| formula | space group | case | functional | remark | result |
|---|---|---|---|---|---|
| ZnIn2SnO6 | R3 | - | HSE06 | or more | least vertical distance from the electrons' band to the next, near its edge, in HSE06 3 eV |
| rutile SnO2 | P4_2/mnm | - | HSE06 | or more | least vertical distance from the electrons' band to the next, near its edge, in HSE06 3 eV; least vertical distance from the electrons' band to the next, near its edge, in HSE06, up to 5 eV 5.00 eV |
| ZnAl2O4 spinel | Fd-3m | - | HSE06 | or more | least vertical distance from the electrons' band to the next, near its edge, in HSE06 3 eV |
| MgCd2O3 | P-3m1 | - | HSE06 | or more | least vertical distance from the electrons' band to the next, near its edge, in HSE06 3 eV |
| Ag2MgSiO4 | I-4 | - | HSE06 | or more | least vertical distance from the electrons' band to the next, near its edge, in HSE06 3 eV |
| monoclinic ZnP2 | - | carriers: electrons | HSE06 | - | least vertical distance from the electrons' band to the next, near its edge, in HSE06 0.16 eV; least vertical distance from the electrons' band to the next, near its edge, in HSE06, up to 5 eV 0.16 eV |